formula, space group, case, theory, remark, result
trigonal Mg2O3Zn, P-3m1, "neutral H_{i}, 48-atom cell, chemical potentials of the pure elements", SevenNet-0 (machine-learned potential), -, defect formation energy 2.7 eV
orthorhombic Si5Sn(010), Imm2, H-terminated 17.8 Å slab, HSE06@PBE, -, E_vac − E_CBM 3.5 eV
PdNiGe, P4/nmm, "(001) surface, 18.6 Å film", PW91, -, DOS near E_F (about ±0.2 eV) 0.172 states/eV per atom
rhombohedral Au2Bi2InSn(11-20), R3m, film thickness 9.4 Å, DFT (PBEsol), -, nearest-neighbor distance averaged over all atoms 2.864 angstrom; vertical distance between the film's topmost and bottommost nuclei 7.364 angstrom; minimum nearest-neighbour distance 2.768 angstrom
monoclinic As2Sb2SeTe5, Pm, "nanosheet, layer number N = 1", PBE+D3, -, computed bandgap energy 0.7 eV
orthorhombic GeO8SiSn2, Cmmm, "Bi_{Sn}, 1/4 substitution", DFT (PBEsol), -, unit-cell parameter a 6.430 angstrom; b 6.566 angstrom; c-axis lattice parameter 6.102 angstrom; ⟨d⟩ from the doped site to its 6 NNs 2.164 angstrom; change in average atomic volume 3.608 %
monoclinic GeSn3, C2/c, -, DFT (PBEsol), -, computed bandgap energy 0.0 eV
rhombohedral GePd4Si3, R3, "Sn_{Ge}, 1/4 substitution", PET-OMAD-S (machine-learned potential), -, substitution energy E_sub 0.2 eV
trigonal Ge4Si3Sn, P3m1, -, DFT (PBE), -, DOS near E_F (about ±0.4 eV) 0.094 states/eV per atom
InAl2P3, Imm2, "(100) surface, 5.9 Å film", HSE06@PBE, -, ionization potential 5.9 eV
monoclinic GaInO6Sc2, Cm, -, DFT (PBE), -, density 4.679 g/cm3; nearest-neighbor distance averaged over all atoms 1.966 angstrom; unit-cell parameter a 13.29 angstrom; b 3.294 angstrom; c-axis lattice parameter 6.165 angstrom; β (conventional cell) 103.0 degrees
triclinic GeO8Si2Sn, P1, -, PBE+D3(BJ), -, effective mass of electrons 0.60 m_e
BaGeF6, R-3m, "(11-20) surface, 7.5 Å film", DFT (PBE), -, surface energy 0.2 J/m^2
tetragonal iron(II) oxide(101), P4_2/mmc, film thickness 7.4 Å, r2SCAN meta-GGA, not the ground state, magnetic moment per atom 1.9 Bohr magnetons per atom
monoclinic Ga3SSe2, Cm, "nanosheet, layer number N = 1", PBE+D3(BJ), -, effective mass of electrons 0.19 m_e
monoclinic AlGaInN3(001), P2_1, film thickness 4.9 Å, PET-OMat-S (machine-learned potential), -, surface energy 1.9 J/m^2
trigonal AsGaInSb, P3m1, -, PW91, -, DOS near E_F (about ±0.2 eV) 0.112 states/eV per atom
monoclinic Al2InN6Sc3, C2, "neutral Vac_{Al} (site 2 of 2), 36 atoms/cell", DFT-LDA, "doubtful: the moment doesn't fit the electron count, so bands are partly filled on this k-mesh", total spin moment per cell 2.18 μB; maximum site-projected spin moment 0.343 μB
zinc-blende gallium nitride, F-43m, "As_{N}, 1/27 substitution", r²SCAN+rVV10, -, substitution energy E_sub 3.6 eV
LiAgF2, P63/mmc, "(11-20) surface, 4.4 Å film", PBE+D4, -, ionization potential 6.2 eV
rhombohedral As31Te, R3m, -, DFT (PBEsol), -, unit-cell parameter a 15.17 angstrom; c-axis lattice parameter 10.25 angstrom
gallium antimonide, -, "(10-10) surface slab, ~8 Å thick, outermost Sb replaced by As", DFT (PBEsol), -, ionization potential 5.1 eV
rhombohedral Ge3Sn(11-20), R3m, H-terminated 8.5 Å slab, RPBE, -, ionization potential 4.5 eV
cubic N2O6Zn, Pa-3, "Al_{Zn}, 1/4 substitution", DFT (PBEsol), doubtful, substitution energy E_sub -1.6 eV